First-principles data

Within optB86b-vdW, orthorhombic TaNb₃W₄ (Pmmm) is found to have a density of states within about 0.4 eV of the Fermi energy of 0.729 states/eV per atom. Within r²SCAN, orthorhombic SrAu₂SnS₄ (100) (I222) (9.7 Å film) is found to have a CBM depth below vacuum of 3.94 eV. Within r2SCAN+D3(BJ), a sheet of AlB3N2P2 (Cm) (2 layers) (remark: doubtful) is found to have an ionisation energy of 5.53 eV. The (100) surface of Hg2ZnTe3 (I-4m2) (11.2 Å film) was studied in HSE06, where its mean nearest-neighbour (NN) spacing equals 2.718 Å, its extent of the slab's atomic coordinates along the surface normal equals 9.598 Å and its shortest interatomic distance d_min equals 2.605 Å. Within vdW-DF-cx, rhombohedral TiVO₃ (R3̄) is found to have a largest atomic spin magnetic moment of 1.936 μ_B. Within r²SCAN, a neutral niobium monovacancy (site 1 of 3) in tetragonal Nb₅Ir₄Zn (P4/mmm) (40-atom cell) is found to have a density of states within about 0.4 eV of the Fermi energy of 0.702 states/eV per atom. Within r2SCAN+D4, La5Ag4Al (P4/mmm) is found to have a density of states within about 0.4 eV of the Fermi energy of 0.918 states/eV per atom. Within PBEsol, PbSn3Se4 (Cmmm) is found to have a formation enthalpy of -0.47 eV/atom.